Simulation summary

compound & space group & method & remark & result \\
\hline
Ag2CuAsS4 & Pmn21 & r²SCAN & - & enthalpy of formation -0.18 eV per atom \\
K$_{3}$NaV$_{2}$O$_{7}$ & C2/m & r2SCAN+rVV10 & - & theoretical band gap 3.83 eV \\
KHCO$_{2}$ & Imm2 & r²SCAN & - & high-frequency dielectric constant 2.05; lowest optical phonon frequency ω$_{opt}$(Γ) -132 cm-1; maximum zone-center phonon frequency with LO-TO splitting 2863 cm-1 \\
Na$_{2}$PbMgO$_{4}$ & P2/m & PBEsol & - & density 5.84 g/cc \\
YAgS$_{2}$ & R$\bar{3}$m & r2SCAN, of the electrons alone, at long wavelengths & - & n 2.605; birefringence 0.116 \\
YAgTe2 & P-421m & at 0 K, r2SCAN+rVV10 & - & max. clamped EO coefficient r$_{ij}$ 0.89 pm/V; max. n³r^S 26.6 pm/V; clamped (n³r/ε)_max with ε along the field 1.50 pm/V \\
ScGeTe3 & R-3 & r2SCAN+D4 & or more & largest principal value of the conduction-band effective mass tensor 50 m_e \\
K$_{3}$Cu$_{3}$As$_{2}$ & R$\bar{3}$m & r2SCAN+rVV10 & - & density 3.99 g/cc; formation energy with respect to competing phases -6 meV per atom; cohesive energy (E$_{coh}$) 3.04 eV per atom \\
MnFeCoSi & F$\bar{4}$3m & r²SCAN & - & theoretical band gap 0.00 eV \\
Li3LuF6 & R3 & r2SCAN+rVV10 & - & net magnetization 0.00 μB per atom \\
KAg$_{2}$AuO$_{2}$ & Ibam & r²SCAN & - & enthalpy of formation -0.51 eV per atom \\
FrPb$_{2}$Ta$_{3}$O$_{10}$ & Amm2 & r2SCAN, averaged at 300 K & - & direction-averaged hole mass 0.90 m_e \\